- metathesis reaction GeH(CH2CH3)3 + Zn(C2H5)2 → Ge(CH2CH3)4 + ZnH(C2H5) in the gas phase: transition-state theory with Eckart tunneling on ωB97M-V//ωB97X-D3(BJ) (remark: not checked against measurements) log10 of the per-collision reaction probability at 100 °C in the high-pressure limit -26.3, log10 of the per-collision reaction probability at 200 °C in the high-pressure limit -22.2, log10 of the per-collision reaction probability at 300 °C in the high-pressure limit -19.5, log10 of the per-collision reaction probability at 400 °C in the high-pressure limit -17.6